Simulation summary

Mn2GaAlPb2 (P4mm); LDA (remark: doubtful: the result may owe much to the strain of another method's geometry); density of states within about 0.2 eV of the Fermi level 0.785 states/eV per atom; spin polarisation near the Fermi level -18.77 %; largest spin moment on one atom 2.891 μB